Simulation summary

compound & case & method & remark & transition level above valence band of amorphous La2O3 (0/-1) [eV] \\
\hline
V_O near the a-La2O3/a-SiO2 interface & z = 6.1 Å into a-La2O3 (z = 0 at interface 1), bonding neighbors: 4 La & HISS & one site in one model; the glass itself may hold the carrier; includes a wider rearrangement of the stack; the same calculation in HSE06 missed its lab check & 4.46 \\